DFT results

Q: What does GGA-PBE give for IrPtCu6 in P-6m2?
A: The electronic density of states near the Fermi level (within about 0.2 eV) is 0.628 states/eV per atom.

Q: What does WC give for ScAuSi in P-6m2 (remark: doubtful: the average over energy may be far from the value at the Fermi level itself, and can even change the other way)?
A: The electronic density of states near the Fermi level (within about 0.2 eV) is 0.389 states/eV per atom.

Q: What does r²SCAN give for Zr2TiTaSi4 in Pmm2?
A: The electronic density of states near the Fermi level (within about 0.2 eV) is 0.413 states/eV per atom.

Q: What does PBE+D3(BJ) give for Pt3S4Se2 in P-3m1 (remark: doubtful)?
A: The electronic density of states near the Fermi level (within about 0.2 eV) is 0.151 states/eV per atom.